{"formula": "AgCNSe", "sg": "Pnnm, #58", "case": "(010) in-plane biaxial strain of +1.2%", "xc": "HSE12", "calculated band gap [eV]": 3.45}
{"formula": "Ta₈Hg", "sg": "I4/mmm, #139", "case": "+0.8% [110] uniaxial strain", "xc": "PBEsol", "calculated band gap [eV]": 0.00}
{"formula": "La2PtP2", "sg": "P63/mmc", "xc": "HSE06", "calculated band gap [eV]": 0.00}
{"formula": "HfNi₄Cd", "sg": "F4̄3m, #216", "xc": "HISS+SOC", "calculated band gap [eV]": 0.00}